Crystal & Space group & Method & Formation energy [eV/atom] \\
\hline
CoPt$_{3}$Si$_{8}$ & Cmmm, no. 65 & SOGGA & -0.59 \\
HfTe$_{4}$ & P4/mcc, no. 124 & PET-OMAD-S (machine-learned potential) & -0.55 \\
TiNbCu$_{6}$ & P4/mmm, no. 123 & HSE06 & 0.08 \\
Zn$_{3}$InAlSe$_{5}$S & R3, no. 146 & optB88-vdW & -0.77 \\